Computed values

a (10-10)-oriented WZ aluminum arsenide surface (thickness t = 3.4 Å) was studied in DFT-LDA, where its E_vac − E_VBM equals 5.81 eV. As measured, AlAs (F-43m) has an ionisation energy of 6 eV. Within RPBE, a (0001)-oriented InCu3O2 surface (R-3m) (thickness t = 6.5 Å) is found to have an E_vac − E_VBM of 4.52 eV. Within PBE+D3, a 2D slab of ordered GaTe0.5Se0.5 (P-3m1) (1L) (remark: doubtful) is found to have an E_vac − E_VBM of 5.01 eV. a (100)-oriented NaAlSi surface (P4/nmm) (thickness t = 4.1 Å) was studied in RPBE, where its E_vac − E_VBM equals 3.13 eV. Within DFT (PBEsol), a (001)-oriented PtPdSe4 surface (P21/c) (thickness t = 8.9 Å) is found to have an E_vac − E_VBM of 4.83 eV. a (11-20)-oriented Ga2NAs surface (P3m1) (thickness t = 7.3 Å) was studied in DFT (PBE), where its E_vac − E_VBM equals 4.98 eV. a (010)-oriented ordered Mg0.6Zn0.4O surface (Immm) (thickness t = 6.4 Å) was studied in DFT (PBEsol), where its E_vac − E_VBM equals 5.17 eV. Within HSE06@PBE, a (010)-oriented MgSnO2 surface (P21/m) (thickness t = 3.6 Å) is found to have an E_vac − E_VBM of 5.51 eV. Within r2SCAN+D3(BJ), a 2D slab of GeSSe (P3m1) (1L) (remark: doubtful) is found to have an E_vac − E_VBM of 5.94 eV. A 2D slab of Sb2Te2Se was studied in DFT-LDA (remark: doubtful), where its E_vac − E_VBM equals 5.28 eV. A sheet of As2Se3 was studied in HSEsol, where its E_vac − E_VBM equals 5.49 eV. a (110)-oriented KNaGeF6 surface (F-43m) (thickness t = 11.7 Å) was studied in HSE06@PBE, where its E_vac − E_VBM equals 10.21 eV. A 2D slab of MoSSe (Cm) (1L) was studied in DFT-LDA (remark: doubtful), where its E_vac − E_VBM equals 5.70 eV. Within HSE06@PBE, a 2D slab of ordered W0.5Mo0.5S2 (Pm) (2-layer) (remark: doubtful) is found to have an E_vac − E_VBM of 5.55 eV. a (11-20)-oriented GaAlO3 surface (R3c) (thickness t = 4.9 Å) was studied in DFT (PBE), where its E_vac − E_VBM equals 6.89 eV. Within HSEsol, the (010) surface of SnGeSb2Te5 (Cm) (12.4 Å film) is found to have an E_vac − E_VBM of 4.87 eV. Within DFT-LDA, a 2D slab of BiSb3Se2Te4 (Cm) (1L) is found to have an E_vac − E_VBM of 5.24 eV. Within vdW-DF-cx, the (001) surface of Ruddlesden-Popper Ba2SnO4 (I4/mmm) (13.3 Å film) is found to have an E_vac − E_VBM of 3.51 eV. Within PBE+D3(BJ), a sheet of As2Sb2Se3Te3 (Cm) (1 layer) (remark: doubtful) is found to have an E_vac − E_VBM of 4.56 eV. Within PBE+D3, a sheet of ZnSe (P4/nmm) (4 layers) is found to have an E_vac − E_VBM of 5.68 eV. Experimentally, ZnSe (F-43m) has an ionisation energy of 6.82 eV (vacuum-cleaved surface). A 2D slab of ZnGeCl6 was studied in HSE03, where its E_vac − E_VBM equals 8.61 eV. a (010)-oriented GaAl2P2As surface (Imm2) (thickness t = 5.9 Å) was studied in DFT (PBEsol), where its E_vac − E_VBM equals 5.30 eV. a (11-20)-oriented ordered Mg0.75Zn0.25O surface (P3m1) (thickness t = 6.6 Å) was studied in WC, where its E_vac − E_VBM equals 5.40 eV. A sheet of SnGeSe2 (Pmc21) (1 layer) was studied in HSE06@PBE (remark: doubtful), where its E_vac − E_VBM equals 5.01 eV.